Computed values

InMg$_2$N (R$\bar{3}$m) by PBEsol => ΔH$_f$ -0.51 eV per atom
Fe3Pb (P4mm) by PBEsol (remark: not the ground state; doubtful: it relaxed to a cell whose proportions differ from the given one's by over 8%) => ΔH$_f$ 0.46 eV per atom
SnH8 (I-4m2), at 1 GPa by HSE06+D3 (remark: doubtful: two programs disagree under rev-vdW-DF2) => lattice parameter along the a axis 5.315 Å, lattice parameter c 7.373 Å
Cd$_3$Mg$_2$S$_2$Te$_3$ (R3m), constrained to the Mg$_2$Zn$_3$S$_2$Te$_3$ lattice by PBEsol => m$_e$* 0.15 m_0
TiSn3S4Te4 (C2) by LDA => calculated bandgap 0.00 eV
HfIr$_6$Sn (P4/mmm) by LDA => DOS near E$_F$ (about ±0.2 eV) 0.772 states/eV per atom
BiO$_6$Pb$_2$Sc (Fm$\bar{3}$m) by TASK (remark: doubtful) => reciprocal of the direction-averaged inverse hole effective mass 1.520 m_0
AuBi$_2$Ni$_9$ (P4/mmm) by r2SCAN => magnetic moment 0.13 μB/atom
La2Sc4Sb2S (Cm) by BEEF-vdW (remark: doubtful: it includes the strain energy of another functional's geometry) => ΔH$_f$ -0.84 eV per atom
rhombohedral perovskite CuLaO$_3$, +1% biaxial (0001) strain at constant perpendicular cell length by TASK => calculated bandgap 0.00 eV
SnHg4S2Te3 (I4mm) by PBEsol => DOS near E$_F$ (about ±0.2 eV) 0.383 states/eV per atom
B2Al3InN6 (P1) by PBEsol => m$_e$* 0.49 m_0